Relaxed structures from a DFT study of the recoil ejection of N from the surface of bare tetragonal W2N(001), of the β-Mo2N type

They can include metastable forms, forms that only their symmetry keeps from distorting, and reference structures, such as a clean host or a free molecule. Many lattices were held, and may come from another functional. Learned potentials proposed many of the starting structures, and made any amorphous part.

A slab (32 N and 64 W atoms), relaxed in r2SCAN with the first 48 atoms held:
96
Lattice="12.1025 0 0 0 12.1025 0 0 0 20.3" pbc="T T F"
W 3.026 0 2
W 9.077 0 2
W 0 3.026 2
W 6.051 3.026 2
W 3.026 6.051 2
W 9.077 6.051 2
W 0 9.077 2
W 6.051 9.077 2
N 4.538 1.513 2.143
N 10.59 1.513 2.143
N 1.513 4.538 2.143
N 7.564 4.538 2.143
N 4.538 7.564 2.143
N 10.59 7.564 2.143
N 1.513 10.59 2.143
N 7.564 10.59 2.143
W 0 0 2.286
W 6.051 0 2.286
W 3.026 3.026 2.286
W 9.077 3.026 2.286
W 0 6.051 2.286
W 6.051 6.051 2.286
W 3.026 9.077 2.286
W 9.077 9.077 2.286
W 1.513 1.513 3.96
W 7.564 1.513 3.96
W 4.538 4.538 3.96
W 10.59 4.538 3.96
W 1.513 7.564 3.96
W 7.564 7.564 3.96
W 4.538 10.59 3.96
W 10.59 10.59 3.96
N 3.026 0 4.103
N 9.077 0 4.103
N 0 3.026 4.103
N 6.051 3.026 4.103
N 3.026 6.051 4.103
N 9.077 6.051 4.103
N 0 9.077 4.103
N 6.051 9.077 4.103
W 4.538 1.513 4.246
W 10.59 1.513 4.246
W 1.513 4.538 4.246
W 7.564 4.538 4.246
W 4.538 7.564 4.246
W 10.59 7.564 4.246
W 1.513 10.59 4.246
W 7.564 10.59 4.246
N 1.513 1.513 6.08
N 7.564 1.513 6.08
N 4.538 4.539 6.08
N 10.589 4.538 6.08
N 1.513 7.564 6.08
N 7.564 7.564 6.08
N 4.538 10.59 6.08
N 10.59 10.59 6.08
W 0 0 6.157
W 6.051 0 6.156
W 3.026 3.026 6.157
W 9.077 3.025 6.157
W 0 6.051 6.156
W 6.051 6.051 6.156
W 3.026 9.077 6.157
W 9.077 9.077 6.157
W 3.025 0 6.362
W 9.076 0 6.362
W 0 3.026 6.362
W 6.051 3.026 6.361
W 3.026 6.051 6.362
W 9.077 6.052 6.361
W 0 9.078 6.362
W 6.051 9.077 6.362
W 4.539 1.513 7.978
W 10.59 1.513 7.977
W 1.513 4.538 7.977
W 7.564 4.539 7.977
W 4.539 7.564 7.977
W 10.59 7.564 7.977
W 1.513 10.59 7.978
W 7.564 10.59 7.978
W 1.513 1.514 8.088
W 7.564 1.515 8.088
W 4.538 4.538 8.088
W 10.589 4.54 8.088
W 1.513 7.565 8.088
W 7.564 7.565 8.088
W 4.538 10.589 8.088
W 10.59 10.591 8.088
N 0 0.001 8.378
N 6.051 0 8.377
N 3.025 3.026 8.379
N 9.077 3.026 8.379
N 0 6.052 8.378
N 6.051 6.052 8.377
N 3.025 9.077 8.379
N 9.078 9.078 8.378
